We ran r2SCAN+rVV10 on Ti2Te3S3 (Pm) and found that its shear modulus G is 19 GPa and its tensile modulus is 49 GPa. When PbLaO (P4/nmm) is calculated with Eliashberg theory (on r2SCAN's linear response, with PBEsol's spin-orbit correction), the linear specific heat coefficient γel (r2SCAN, incl. any SOC correction) is 2.53 mJ/(mol K²), the anisotropic Eliashberg Tc with the r2SCAN functional (incl. SOC correction, if any) is 1.6 K, the electron-phonon coupling constant λ is 0.63, the isotropic Eliashberg Tc is 1.0 K, the r2SCAN London penetration depth λL in the clean limit, including any SOC correction is 62 nm and the r2SCAN superconducting coherence length in the clean limit, including any spin-orbit correction is 696 nm. When Zn3CoFe8O16 (R3m) is calculated with r2SCAN+U, the incompressibility is 185 GPa. When US2O9 (P-1) is calculated with r2SCAN+rVV10, the shear modulus G is 18 GPa and the tensile modulus is 45 GPa. When the (001) surface of NiGa2O4 (Imma) is calculated with r2SCAN+U, the IP is 8.09 eV. When a (111) slab of eta carbide (Fe2C) is calculated with r2SCAN meta-GGA, the workfunction is 4.93 eV. When MnFeGa (Pnma) is calculated with r2SCAN meta-GGA, the density is 7.57 g cm⁻³, the energy above the convex hull of competing phases is 13 meV atom⁻¹, the energy of cohesion is 3.74 eV/atom and the density of states at the Fermi level is 0.40 per eV per atom. We ran r2SCAN meta-GGA on LaY2Ge4 (Immm) and found that its magnetic moment is 0.00 μ_B/atom. When ScCrBr6 (P-31c) is calculated with r2SCAN+U+rVV10, the incompressibility is 17 GPa. When γ-CoV2O6 (P-1) is calculated with HSE06, on the structure from r2SCAN+U, of the electrons alone, at long wavelengths, the birefringence is 0.184 and the index of refraction (n) is 2.262. When the Zr3GeO8(110) surface (I-42m) is calculated with r2SCAN+rVV10, the surface energy is 1.83 J/m2. When InAl2N3 (Cmc21) is calculated with r2SCANh, the computed minimum vertical gap between the valence and conduction bands is 2.69 eV, the computed fundamental gap including spin–orbit effects is 2.69 eV, the density is 4.93 g cm⁻³ and the energy above the convex hull of competing phases is 72 meV atom⁻¹.